[HSE06 hybrid DFT] intermetallic TaTi3Mo2Pt2 (I4mm): calculated band-gap energy = 0.00 eV
[PBEsol+DMFT] ZrV2N4 (zirconium vanadium nitride) (Cmcm): calculated band-gap energy = 0.00 eV
[HSE03] Mn2AuC (manganese gold carbide) (R-3m), (11-20)-oriented surface, d_slab = 7.2 Å: calculated band-gap energy = 0.00 eV
[rVV10] MgSn4ZnO6 (Cm): calculated band-gap energy = 0.82 eV